Calculated properties

With scalar-relativistic LDA, we obtain for a free pair of neutral nickel and tellurium atoms (lowest electronic state found, relative to the separate atoms) (remark: not checked against measurements) a V(r = 1.3 Å) of 34.75 eV, a V(r = 1.4 Å) of 20.10 eV, a V(r = 1.5 Å) of 10.74 eV, a V(r = 1.6 Å) of 4.718 eV, a V(r = 1.8 Å) of -1.557 eV and a V(r = 2 Å) of -3.859 eV.
Calculations on the reaction Al(CO)* + CO(g) → Al(CO)2* at a top Al atom (originally bonded to 5 F) on 5-fold site of α-AlF3(01-12) (1.92 nm² cell) with RPBE//r²SCAN+rVV10 (remark: not checked against measurements; a state may be metastable) yield an energy change on ligand uptake of 2.41 eV.
Calculations on N_{i} diffusion in Ti (titanium) (#194) (in the fastest direction, along [001]) with r²SCAN+rVV10 + harmonic transition-state theory on rescaled r²SCAN geometries and vibrations (remark: the same calculation in r2SCAN missed its lab check on diffusivities) yield a base-10 logarithm of the diffusivity D (m²/s) at 100 °C of -39.7, a base-10 logarithm of the diffusivity D (m²/s) at 400 °C of -24.6, a base-10 logarithm of the diffusivity D (m²/s) at 800 °C of -17.6, an Arrhenius activation energy Ea of diffusion at 400 °C of 2.51 eV and a log₁₀ of the diffusivity prefactor in m²/s at 400 °C of -5.9.
Calculations on gaseous Ir(N2) (name: (dinitrogen)iridium) with ωB97X-D3(BJ) yield a zero-point energy of 0.223 eV.
Calculations on the gas-phase reaction LaCl2(NEt2) → LaCl2 + NEt2 with PBE0-D3(BJ) yield a length of the La-N bond to the dissociating ligand before dissociation of 2.201 angstrom, a summed Wiberg-Mayer bond order to the departing ligand of 1.11, a relaxed bond stiffness (inverse compliance) of the bond being cleaved of 223 N/m, a Q_Bader(L), L = leaving ligand, reactant geometry of -0.56 e and a non-ZPE-corrected dissociation energy to fragments in their unrelaxed geometries of 379 kJ mol⁻¹.
Calculations on the reaction O-H* + Hf(NMe2)4 → O-Hf(NMe2)3* + HNMe2 (Hf(NMe2)4 = tetrakis(dimethylamido)hafnium) at a full inhibitor layer of 3-hexyne (bound by hexyne + H* → C6H11*; 2.5 per nm²) on amorphous HfO2 film surface with an areal OH density of 6.7/nm² (1.19 nm² cell, gas at 10 Pa) with transition-state theory on HSE06-D3(BJ)//r²SCAN+rVV10 (remark: not checked against measurements; a surface atom is drawn up, over an unknown barrier; an unconfirmed saddle; one patch of a glass that a learned potential made; the top may be a constrained point on the way into the layer; with estimated vibrations) yield a log10 of the surface reaction rate constant relative to the adsorbed state, k in s⁻¹, T = 250 °C of -6.8.
Calculations on interstitial hydrogen near the interface between Si3N4 and Si(001) (2.1 Å into the Si from interface 1, bonded to 1 Si at charge +1, bonded to 1 Si at charge -1) with HSE06 (remark: one site in one model; this method missed its lab check) yield an isotropic HFCC (29Si) of the atom with the largest spin population, charge state 0 of -309.3 MHz.
Calculations on CuI + SiH2Cl2 → CuCl + SiH2ClI (gas-phase ligand exchange) with r²SCAN-D4//ωB97X-D3(BJ) (remark: not checked against measurements) yield a ΔrH(298 K) of 58.9 kJ mol⁻¹.
Calculations on HfO2 (polar orthorhombic Pca2₁) doped with Sr on 3.12% of the cation sublattice and charge-balanced by vacancies on 1.56% of O sites ((001) film at +1% biaxial strain, one quasi-random Hf31SrO63 cell, uniform polarization reversal through the tetragonal structure) with r²SCAN+rVV10 (remark: this method missed its lab check; the tetragonal structure is no minimum here, so the path may pass by others; real films switch at far lower fields) yield an intrinsic Ec from the steepest slope of the path (forward) of 15.2 MV/cm and a backward intrinsic coercive field (maximum-slope estimate from the switching path) of 11.1 MV/cm.
With r²SCAN, we obtain for an O atom (bonded to 2 In and 1 Zn; 2.84 Å from the defect) at interstitial H (charge +1; as a hydroxyl; nearest metals Ga at 2.3 Å, Zn at 2.6 Å, Zn at 2.7 Å, Ga at 2.9 Å and In at 3.1 Å) in underdense amorphous InGaZnO4 of density 5.53 g/cm³ (remark: not checked against measurements; a learned potential made the glass; without the cell's charged background, about 0.2 eV higher per unit of positive charge; with the core hole its sign may differ) an O 1s BE shift (initial state only) vs. mean O BE of the defect-free film of -0.26 eV and an initial-state ΔBE(O 1s) vs. the same atom without the defect of 0.23 eV.
With TASK, we obtain for a Si vacancy near the interface of SiO2 on Si(110) (2.9 Å into the Si from interface 1, at a site bonded to 4 Si) (remark: one site in one model; shallow levels aren't counted; a nearby site is lower; a lower state of another sort isn't counted) an equilibrium charge state at EF = E_VBM of Si of 0.00 e and a stable defect charge at the n-type limit of the Si gap (EF = E_CBM) of -2 e.
With r²SCAN+rVV10, we obtain for the reaction Si-O + H2S → Si-SH + H-O of one molecule with one Si-O bond in methyl-terminated OSG (SiCOH) with Me/Si ≈ 0.67 (Si27C18O45H54 cell) (at one 1.63 Å bond picked for a low transition state, with the attacked Si bonded to 3 O and 1 C, and the leaving O to 2 Si at an angle of 140° to the bond) (remark: barely checked against measurements; the glass is a bond-switching model; probably about 0.2 eV too low, to judge by coupled cluster on molecules) a TS energy (relative to the isolated molecule and bare glass) of 1.38 eV and a reaction barrier measured from the molecule's most stable state beside the bond of 1.79 eV.